Simulation summary

Calculations on hexagonal PtScTi [P-62m, No. 189] with PBEsol+DMFT yield a maximum long-time d-shell magnetic moment in the paramagnetic phase of 0.210 μ_B, a maximum instantaneous local moment of a d shell of 1.651 μ_B and a quasiparticle mass renormalization of 1.142.
With PBEsol+DMFT, we obtain for hexagonal InNi3 [P6_3/mmc, No. 194] a maximum long-time d-shell magnetic moment in the paramagnetic phase of 0.181 μ_B, a maximum instantaneous local moment of a d shell of 1.003 μ_B and a quasiparticle mass renormalization of 1.868.
With PBEsol+DMFT, we obtain for orthorhombic As2CrMo [Pmc2_1, No. 26] (at 8 GPa) a maximum long-time d-shell magnetic moment in the paramagnetic phase of 0.731 μ_B, a maximum instantaneous local moment of a d shell of 2.109 μ_B and a quasiparticle mass renormalization of 1.491.
Calculations on trigonal Co4IrNi3 [P3m1, No. 156] with PBEsol+DMFT yield a maximum long-time d-shell magnetic moment in the paramagnetic phase of 0.957 μ_B, a maximum instantaneous local moment of a d shell of 1.674 μ_B and a quasiparticle mass renormalization of 2.252.
Calculations on V3ZrS8 [R-3m] with PBEsol+DMFT yield a maximum long-time d-shell magnetic moment in the paramagnetic phase of 0.604 μ_B, a maximum instantaneous local moment of a d shell of 1.856 μ_B and a quasiparticle mass renormalization of 1.518.
Calculations on Cu4NiSi2S7 [C2] (at 6 GPa) with PBEsol+DMFT yield a maximum long-time d-shell magnetic moment in the paramagnetic phase of 0.695 μ_B, a maximum instantaneous local moment of a d shell of 1.064 μ_B and a quasiparticle mass renormalization of 1.564.
With PBEsol+DMFT, we obtain for orthorhombic S4VW [Cmm2, No. 35] (on the lattice of WMoS4) a maximum long-time d-shell magnetic moment in the paramagnetic phase of 0.296 μ_B, a maximum instantaneous local moment of a d shell of 1.799 μ_B and a quasiparticle mass renormalization of 1.220.
Calculations on trigonal HfLi8Mn3 [P3m1, No. 156] (on the lattice of HfMn3Zn8) with PBEsol+DMFT yield a maximum long-time d-shell magnetic moment in the paramagnetic phase of 3.788 μ_B and a maximum instantaneous local moment of a d shell of 3.848 μ_B.
With PBEsol+DMFT, we obtain for monoclinic Al7Co3Ni2Pt2 [P2/m, No. 10] a maximum long-time d-shell magnetic moment in the paramagnetic phase of 0.384 μ_B, a maximum instantaneous local moment of a d shell of 1.347 μ_B and a quasiparticle mass renormalization of 1.500.
With PBEsol+DMFT, we obtain for Hg2CuTi-type CoGeMn2 a maximum long-time d-shell magnetic moment in the paramagnetic phase of 2.789 μ_B and a maximum instantaneous local moment of a d shell of 3.110 μ_B.
With PBEsol+DMFT, we obtain for Heusler Co2MnGa [Fm-3m] a maximum long-time d-shell magnetic moment in the paramagnetic phase of 3.266 μ_B and a maximum instantaneous local moment of a d shell of 3.483 μ_B.
Calculations on orthorhombic CoCu5Pd3 [Imm2, No. 44] (at 20 GPa) with PBEsol+DMFT yield a maximum long-time d-shell magnetic moment in the paramagnetic phase of 1.646 μ_B and a maximum instantaneous local moment of a d shell of 1.841 μ_B.